Simulation summary

* CaMgPt2 in No. 194: r²SCAN heat of formation -0.83 eV per atom
* Dy4TiS6 in No. 12: r²SCAN (remark: 4f moments left out) maximum atomic magnetic moment μ_max 1.42 μB, magnetic polarization J 0.09 T, abs((N_↑ − N_↓)/(N_↑ + N_↓)) at E_F 12 %, energy gain of the FM state over the most stable alternative spin configuration 15 meV per magnetic atom